| Crystal | Space group | Method | Remark | Formation energy [eV per atom] |
|---|---|---|---|---|
| LiYTe₂ | No. 141 | PBEsol | - | -1.29 |
| In₇P₆Sb | No. 160 | LDA | doubtful: it includes the strain energy of another functional's geometry | -0.17 |
| C₅Ge₄Si₃ | No. 156 | PBEsol | - | 0.56 |
| SrMg₂Ag₄ | No. 139 | PET-OMAD-S (machine-learned potential) | - | -0.23 |
| SnCSi₆ | No. 111 | PBEsol | - | 0.29 |
| YPdAlSi2 | I-4m2 | PBEsol | - | -0.79 |
| SrCaZnGa | F-43m | HSE06 | - | -0.28 |
| AuSiP₂ | No. 115 | r2SCAN | - | -0.12 |